Simulation summary

Within RPBE//rev-vdW-DF2, cyclo[C(CH<sub>3</sub>)N(CH<sub>3</sub>)SiHN(CH<sub>3</sub>)](ads) → cyclo[C(CH<sub>3</sub>)N(CH<sub>3</sub>)SiN(CH<sub>3</sub>)](ads) + H(ads) on Ni/Si-terminated NiSi(010), axes ordered b < a < c (remark: not checked against measurements) is found to have a surface reaction energy ΔE, each adsorbate in its own cell of 0.13 eV.

The etch step (*N)2(*NH)SiF + HF(g) → (*N)(*NH)SiF2 + *NH (HF breaking the Si-N back bond (to *N), with a neighbouring group of the surface as the proton's relay) on β-Si<sub>3</sub>N<sub>4</sub>(0001) with a mixed termination of 6.0 OH nm⁻² and 6.0 NH nm⁻² (simulation box with 1.50 nm² in-plane area) was studied in r2SCAN+rVV10 (remark: one edge is a state of the slab's back; the surface is metastable, as it has a lower form), where its highest occupied level of the slab relative to the vacuum level before reaction equals -6.57 eV and its lowest unoccupied orbital energy of the initial slab on the absolute vacuum scale equals -1.95 eV.

The Cu_Rh + N_i defect complex in Rh (space group Fm-3m) (108 atoms in the defect-free supercell) was studied in PBEsol on rescaled r2SCAN geometries (remark: not checked against measurements; only an order of magnitude, with no vibrational entropy), where its log₁₀ K<sub>eq</sub> for the pairing reaction X + Y ⇌ XY at 100 °C (dilute limit, concentrations normalized per host atom) equals 3.5 and its log₁₀ K<sub>eq</sub> for the pairing reaction X + Y ⇌ XY at 400 °C (dilute limit, concentrations normalized per host atom) equals 2.5.

an O vacancy with added H and F near the interface of orthorhombic Hf0.5Zr0.5O2(100) on amorphous SiO2 (0.7 Å into the orthorhombic Hf0.5Zr0.5O2 from interface 1) was studied in HSE06 (remark: one site in one model), where its total spin moment in charge state -1 equals 1 μB and its max. Hirshfeld spin per atom (Zr, q = -1) equals 0.48 μB.